r2SCAN+D3(BJ) run on monoclinic GeSn2Se6 (space group C2/m) finished: lowest optical phonon at the zone centre (negative if imaginary) = 41.55 cm⁻¹
SevenNet-0 (machine-learned potential) run on cubic ZrPt2In (space group Fm-3m) finished: formation energy = -0.81 eV/atom